{"compound": "hexagonal NbN", "space_group": "P6̄m2, No. 187", "system": "carbon trapped by the niobium vacancy, C coordinated to 1 N, host N in off-lattice positions", "method": "r2SCAN", "lowest of the three local vibrational mode energies of C (host atoms fixed) [meV]": 67, "energy quantum of the second-highest of the three localised carbon vibrations with the host held fixed [meV]": 75, "highest vibrational mode energy ħω of C (host atoms fixed) [meV]": 127}
{"compound": "orthorhombic TiSi₂", "space_group": "Cmcm, No. 63", "system": "C interstitial migration, C at the maximum of the energy profile for [001] diffusion, with 3 Si and 1 Ti as neighbors", "method": "r2SCAN", "lower vibrational energy ħω of C perpendicular to the migration path (host atoms fixed) [meV]": 66, "ħω of C (stiffer of two modes perpendicular to the path, fixed host) [meV]": 103}